Calculated properties

r2SCAN+rVV10 predicts that the etch step (*O)SiF3 + H(g) → *O• + SiHF3(g) (H• breaking the last Si-O back bond, from the Si side; once the site has reacted with 1 HF) on (0001)-oriented α-quartz (SiO₂) with 9.7 × 10¹⁴ geminal surface hydroxyls per cm² (1.44 nm² cell) has a Si-H distance at the transition state (a bond that the reaction forms) of 1.46 Å and a silicon–oxygen separation in the transition state for the bond that breaks of 2.24 Å.